Simulation summary

Calculations on AlF3(a) → AlF2(a) + F(a) on RuAl(110)-Al/Ru with RPBE//rev-vdW-DF2 yield an activation barrier from the adsorbed reactant of 0.66 eV and an energy of the transition state relative to the gas-phase reactant of -0.31 eV.
Calculations on Ir(C2H5)(CO)3(ads) → Ir(CO)3(ads) + C2H5(ads) on Ir(111) with optB88-vdW//rev-vdW-DF2 (remark: the same calculation in rev-vdW-DF2 missed its lab check; a ligand is bound by another atom than usual) yield an activation barrier from the adsorbed reactant of 1.08 eV.
With optB88-vdW//rev-vdW-DF2, we obtain for the reaction Ru(acac)2(CO)2* → Ru(acac)2(CO)* + CO* on Ru(0001) precovered with 3.8 NH per nm² (1.59 nm² cell, acac: acetylacetonate) (remark: the same calculation in rev-vdW-DF2 missed its lab check on clean surfaces' barriers) an activation barrier from the adsorbed reactant of 0.08 eV and an energy of the transition state less that on the clean surface, both relative to the gas of 0.55 eV.
Calculations on the reaction Rh(CH2CHCHCH2)(Cp)* → Rh(CH2CHCCH2)(Cp)* + H* on Rh(111) precovered with 1.9 (Cp) per nm² (supercell area of 1.57 nm²) with r2SCAN+rVV10//rev-vdW-DF2 (remark: the same calculation in rev-vdW-DF2 missed its lab check on clean surfaces' barriers; an adsorbate's ring lies on the surface, and has nearly left its metal; an adsorbed state may be short-lived; DFT didn't follow the whole path; the slab's lower magnetic state isn't used) yield an activation barrier from the adsorbed reactant of 0.59 eV.
With r2SCAN+rVV10//rev-vdW-DF2, we obtain for *MoO2I2 → *MoO2I + *I on Mo(321) predosed with hydrogen to 10.8 atoms nm⁻² (supercell area of 1.11 nm²) (remark: the same calculation in rev-vdW-DF2 missed its lab check on clean surfaces' barriers; the layer rearranges into a higher form than its reference, and a lower one may exist; it may split as it lands) an activation barrier from the adsorbed reactant of 0.12 eV.
With RPBE//rev-vdW-DF2, we obtain for the reaction AlH3(N(CH3)3)* → AlH2(N(CH3)3)* + H* on Al-terminated D023-ZrAl3(110) (remark: only an estimate, as no saddle converged) an activation barrier from the adsorbed reactant of 0.06 eV and an energy of the transition state relative to the gas-phase reactant of -0.84 eV.
With optB88-vdW//rev-vdW-DF2, we obtain for the reaction Al(iPr-amd)I* → AlI* + iPr-amd* on Al-terminated NiAl(100) (iPr-amd: N,N'-diisopropylacetamidinate) (remark: the same calculation in rev-vdW-DF2 missed its lab check; DFT didn't follow the whole path) an activation barrier from the adsorbed reactant of 0.97 eV.
Calculations on CH2NH2* → CH2* + NH2* on Co/Si-terminated CoSi2(110) with rev-vdW-DF2 (remark: this method missed its lab check) yield an activation barrier from the adsorbed reactant of 1.02 eV.